First-principles data

| formula | symmetry | system | method | remark | result |
|---|---|---|---|---|---|
| Ba2FeTaO6 | Fm-3m, No. 225 | - | r²SCAN+rVV10 | not the ground state | max. atomic spin moment m_s 4.088 Bohr magnetons |
| SrPtZn | P4/nmm | (100) surface, 6.5 Å film | GGA-PBEsol | - | theoretical E_gap 0.00 eV |
| Ba2PbF6(100) surface | Immm, No. 71 | t_film = 8.6 Å | GGA-PBEsol | - | E_vac − E_VBM 5.92 eV |
| BeZnSeTe | Pmm2, No. 25 | neutral Te vacancy (V_Te), vs. pure elements, 32 atoms/cell | LDA | doubtful: it includes the strain energy of another functional's geometry | defect formation enthalpy ΔH_f 3.11 eV |
| MgYCo2Cu2 | Imm2, No. 44 | - | r²SCAN | - | volume 14.8 Å3/atom |
| La3Co2Ge4(010) surface | C2/m, No. 12 | t_film = 6.2 Å | r²SCAN | - | work function Φ 3.30 eV |
| Fe4PdNi7 | P-1, No. 2 | neutral Fe vacancy (V_Fe) (next to 3 Fe and 9 Ni), supercell of 24 atoms | r²SCAN | - | avg. 1NN radial relaxation around the defect (+ outward, − inward) -0.034 Å; largest displacement of a host atom 0.200 Å |
| Sc3Ru2Co | - | (110) film, about 9 Å thick ({110} on the underlying cubic axes), with Rh for the outermost Co | GGA-PBEsol | - | work function Φ 4.14 eV |
| LaYIn6 | P4/mmm, No. 123 | Zn-on-In substitution (Zn_In) (next to 8 In, 2 La and 2 Y), substituted fraction x = 1/24 | r²SCAN | - | ΔE_sub 0.52 eV |
| V2W5 | - | (001)-oriented slab, ~14 Å slab cut parallel to the {310} planes of the cubic parent structure | WC | - | work function Φ 3.44 eV |
| BaGa3Si | I4mm | neutral Ba interstitial, 45-atom cell | LDA | - | electronic DOS in a window of about ±0.4 eV centered on the Fermi energy 0.344 states/eV per atom |
| gamma-Sn3N4 | - | - | PET-OMAD-S+D3(BJ) (machine-learned potential) | - | enthalpy of formation -0.09 eV per atom |
| ZrMnRhGe | F-43m, No. 216 | - | HSE06 | - | volume 14.6 Å3/atom |
| Nb2WCo9 | P4/mmm, No. 123 | Mo-on-Nb substitution (Mo_Nb), substituted fraction x = 1/8 | HSE06 | - | electronic DOS in a window of about ±0.4 eV centered on the Fermi energy 0.483 states/eV per atom |
| Co5Si3 | P63/mcm, No. 193 | Al-on-Co substitution (Al_Co) (8-fold site), substituted fraction x = 1/20 | HISS | doubtful: the cell isn't fully relaxed | electronic DOS in a window of about ±0.4 eV centered on the Fermi energy 0.127 states/eV per atom; spin polarisation near the Fermi level 23.32 %; net magnetic moment of the simulation cell (spin only) 22.06 Bohr magnetons; max. atomic spin moment m_s 1.568 Bohr magnetons |
| Mg3BN3 | P63/mmc | - | DD-PBE0 | - | theoretical widest band gap in the vicinity of the Fermi level 3.301 eV; theoretical HOMO-LUMO energy gap ΔE_HL 3.301 eV |